First-principles data

formula & symmetry & case & method & remark & result \\
\hline
Hf3Nb2Ga3 & P63/mcm & - & r2SCAN & −1.58 eV and −1.28 eV on other faces & adsorption energy of H by r2SCAN -1.30 eV \\
Lu3Co2Cd intermetallic & P4/mmm & - & r2SCAN & - & magnetic moment 0.00 μB/atom \\
Ca2Pd3 intermetallic & Cmce & (131)-oriented surface & r2SCAN & - & work function 3.28 eV \\
Sc2GeTe4 & C2/m & - & HSE06 & - & calculated least direct gap 1.25 eV; calculated band gap with spin-orbit coupling 0.66 eV \\
Ta3Te (tantalum telluride) & P4/nmm & - & rev-vdW-DF2 & - & formation energy -0.15 eV/atom \\
Li12MgFe3(HPO4)4(PO4)4 & P-1 & - & r2SCAN+U & - & volume 9.4 Å³/atom \\
RhCd8Sn7Sb8As8 & P1 & - & r2SCAN+rVV10 & - & formation energy -0.08 eV/atom \\
K2NiF4-type Ba2PbO4 & - & ion: O, by: vacancy, directions: 1 & a search for hops corrected in HSE06 (with a learned potential, which alone relaxed some or all structures) & here with no correction for the supercell's size & migration barrier for O by vacancies along the easiest path, by HSE06 0.28 eV \\